We ran r2SCAN on Pb4Ge7C5 [Pm] (at 5 GPa) and found that its mean density of states in a window of roughly ±0.4 eV centred on EF is 0.258 states/eV per atom.

When Ni3CoSi8 [Cmmm] (+2.25% biaxial strain in the (010) plane, other dimensions held) is calculated with LAK, the mean density of states in a window of roughly ±0.4 eV centred on EF is 0.176 states/eV per atom.

We ran N12 on TaSn3S2Se6 [P3m1] and found that its mean density of states in a window of roughly ±0.4 eV centred on EF is 0.227 states/eV per atom.

When Sc6TeSe4 [C2/m] is calculated with PBEsol, the mean density of states in a window of roughly ±0.4 eV centred on EF is 0.645 states/eV per atom, the shear modulus (VRH average) is 37.75 GPa, the polycrystalline Young's modulus (Hill) is 97.32 GPa, the Poisson's ratio from the Hill-averaged bulk and shear moduli is 0.289, the longitudinal wave speed cL in a polycrystal is 5.024 km s⁻¹ and the transverse wave speed cT in a polycrystalline solid is 2.737 km s⁻¹.